Computed values

Task: estimate the r²SCAN+rVV10 result for dicobalt hexacarbonyl tert-butylacetylene adsorbed on Ru(0001), with a quarter layer of O in hcp hollows (2×2) (molecular adsorption, coverage 0.57 nm⁻²) (remark: partly dissociated, with a bond stretched by over 18%; at best metastable, as a reacted form is lower in r2SCAN+rVV10; a bond of the surface opens).
Answer: largest change in C-O bond length on adsorption 0.159 Å

Task: estimate the r²SCAN+rVV10 result for hexafluoroacetylacetone (enol) adsorbed on bare AlN(10-10) (molecular adsorption, coverage 1.08 nm⁻²) (remark: at best metastable, as a reacted form is lower in r2SCAN+rVV10).
Answer: largest change in C-O bond length on adsorption 0.104 Å